Computed values

r2SCAN run on FeMnTl2S4 [#5] finished: density = 5.40 g/cm³, energy above competing phases = 36 meV/atom, cohesive energy = 3.61 eV/atom
r2SCAN run on Be2Zr2S [#187] finished: energy of formation = -0.89 eV/atom
r2SCAN+U run on iron oxyhydroxide (FeO(OH)) [#9] finished: density = 2.81 g/cm³, energy above competing phases = 158 meV/atom; vs expt.: FeO(OH) (α, goethite, Pnma): density 4.2 g/cm³
r2SCAN run on Fe2GeO4 [Fd-3m] finished: density = 5.60 g/cm³, energy above competing phases = 66 meV/atom, cohesive energy = 5.06 eV/atom, states at Fermi level = 0.48 per eV per atom; vs expt.: density 5.51 g/cm³ (spinel, X-ray density, natural brunogeierite)
r2SCAN run on BiKClF7 [#12] finished: net moment = 0.00 μB/atom
r2SCAN run on ZrHf2 [#191] finished: volume = 22.6 Å³/atom
r2SCAN+rVV10 run on CsPSO6 [#4] finished: energy of formation = -1.98 eV/atom
r2SCAN run on BaKSb [#62] finished: energy of formation = -0.98 eV/atom
r2SCAN run on AlIr2Sc6 [#71] finished: volume = 20.9 Å³/atom
r2SCAN run on sodium nitrate (NaNO3) [#63] finished: energy of formation = -0.93 eV/atom; vs expt.: NaNO3 (R-3c): formation enthalpy -466.68 kJ/mol (298 K)
r2SCAN+rVV10 run on CuAg2TlTe2 [#2] finished: net moment = 0.00 μB/atom
r2SCAN+U run on Mo2Mn2O9 [#148] finished: density = 2.77 g/cm³, energy above competing phases = 102 meV/atom